DFT results

* NiS2 (Pnnm): r2SCAN+rVV10 mass density 4.41 g/cm^3, energy above the convex hull of competing phases 11 meV per atom, atomisation energy per atom 4.14 eV per atom; vs observed: NiS2 (Pa-3): density = 4.45 g/cm³ (pycnometry)
* Cu4(SO4)Te (P1): r2SCAN+rVV10 mass density 6.15 g/cm^3, energy above the convex hull of competing phases 51 meV per atom, atomisation energy per atom 4.08 eV per atom, total density of states (TDOS) at E_F 0.10 per eV per atom
* Y5N4 (C2/c): r²SCAN mass density 5.56 g/cm^3, energy above the convex hull of competing phases 13 meV per atom, atomisation energy per atom 6.15 eV per atom, total density of states (TDOS) at E_F 0.21 per eV per atom
* SrCaSc2O5 (C2/m): r²SCAN mass density 4.29 g/cm^3, energy above the convex hull of competing phases 26 meV per atom, atomisation energy per atom 6.43 eV per atom